First-principles data

tetragonal Y₅Rh₂In (I4/mcm, no. 140) was studied in DFT-r2SCAN, where its cell volume per atom equals 25.6 Å3/atom. Within DFT-r2SCAN, monoclinic K₂V₈O₂₁ (C2/m, no. 12) is found to have a cell volume per atom of 12.8 Å3/atom. tetragonal CaLaB₁₂ (P4/mmm, no. 123) was studied in DFT-r2SCAN, where its cell volume per atom equals 10.2 Å3/atom. orthorhombic LiMgIn₂Br₅ (Cmc2₁, no. 36) was studied in r2SCAN+rVV10, where its cell volume per atom equals 28.7 Å3/atom. orthorhombic U₃O₇F (Amm2, no. 38) was studied in r2SCAN+U, where its cell volume per atom equals 15.6 Å3/atom. Within DFT-r2SCAN, rhombohedral Fe₂Sb₃ (R3̄c, no. 167) is found to have a cell volume per atom of 20.9 Å3/atom. cubic ScNi₄Sb (F4̄3m, no. 216) was studied in DFT-r2SCAN, where its cell volume per atom equals 13.4 Å3/atom. Within DFT-r2SCAN, SrPtIn3 (I4mm) is found to have a cell volume per atom of 25.7 Å3/atom. Within DFT-r2SCAN, monoclinic Zn(HSO₄)₂ (P2₁/c, no. 14) is found to have a cell volume per atom of 11.2 Å3/atom. rhombohedral NaLi₂InCl₆ (R3, no. 146) was studied in DFT-r2SCAN, where its cell volume per atom equals 22.1 Å3/atom. Within r2SCAN+U+rVV10, rhombohedral HgCrCl₃ (R3̄, no. 148) is found to have a cell volume per atom of 26.7 Å3/atom. tetragonal Ra₂NiCoS₄ (P4mm, no. 99) was studied in DFT-r2SCAN, where its cell volume per atom equals 24.1 Å3/atom. Pd4Ag3Al (I4/mmm) was studied in DFT-r2SCAN, where its cell volume per atom equals 15.6 Å3/atom. Within r2SCAN+rVV10, C14H24O2 (P21) is found to have a cell volume per atom of 7.4 Å3/atom. CoSbO2I (P21/m) was studied in r2SCAN+U+rVV10, where its cell volume per atom equals 20.2 Å3/atom. monoclinic Sc₂Ti₄O₉ (Cc, no. 9) was studied in r2SCAN+U, where its cell volume per atom equals 11.1 Å3/atom. Within DFT-r2SCAN, Hf4SnPN2 (P-6m2) is found to have a cell volume per atom of 15.6 Å3/atom. monoclinic WF₅ (C2/c, no. 15) was studied in r2SCAN+U+rVV10, where its cell volume per atom equals 13.7 Å3/atom. rhombohedral BiNi₂SnO₆ (R3, no. 146) was studied in r2SCAN+U, where its cell volume per atom equals 11.7 Å3/atom. Within r2SCAN+rVV10, monoclinic C₁₄H₁₇FN₂O₂S (P2₁, no. 4) is found to have a cell volume per atom of 9.1 Å3/atom. monoclinic YScSe₃ (C2/m, no. 12) was studied in r2SCAN+rVV10, where its cell volume per atom equals 25.9 Å3/atom. MnNi12Zn3 (P4/mmm) was studied in DFT-r2SCAN, where its cell volume per atom equals 11.0 Å3/atom. Within r2SCAN+rVV10, rhombohedral PuHCl (R3̄m, no. 166) is found to have a cell volume per atom of 19.9 Å3/atom. GaRuF6 (R-3) was studied in DFT-r2SCAN, where its cell volume per atom equals 11.9 Å3/atom.